| crystal | space group | functional | remark | formation energy [eV/atom] | measured |
|---|---|---|---|---|---|
| Ga3Al5Cd6Pt2Sr4 | #42 | vdW-DF | doubtful: it includes the strain energy of another functional's geometry | -0.45 | - |
| La2PdAs | Cmcm | rMS-RPBEl | doubtful: it includes the strain energy of another functional's geometry | -1.17 | - |
| Sn6Au3Pd | #156 | HSE06 | doubtful: it includes the strain energy of another functional's geometry | -0.20 | - |
| Sn4Ir4ZrHf3 | #6 | SevenNet-l3i5 (machine-learned potential) | doubtful: it relaxed to a cell whose proportions differ from the given one's by over 8% | -0.58 | - |
| Cs2MgBr4 | I4/mmm | HSE06 | - | -1.88 | - |
| Fe8Pt6CoPd | P-1 | PET-OMat-S (machine-learned potential) | - | -0.18 | - |
| Sc5RbTe2Se6 | #8 | SOGGA | doubtful: it includes the strain energy of another functional's geometry | -1.53 | - |
| Bi2Ge2O7 | #12 | LDA | doubtful: it includes the strain energy of another functional's geometry | -1.76 | - |
| ZrTiNi4Te6 | Pm | r2SCAN+D3(BJ) | - | -0.56 | - |
| Al5As3Sb2 | #160 | r2SCAN+SOC | doubtful: it includes the strain energy of another functional's geometry | -0.44 | - |
| orthorhombic-I zirconium oxide | #61 | PBEsol | - | -3.51 | ZrO2 (phase not stated): formation enthalpy -1098 kJ/mol (298.15 K) |
| Sn3HgSbP | #11 | PBEsol | - | 0.01 | - |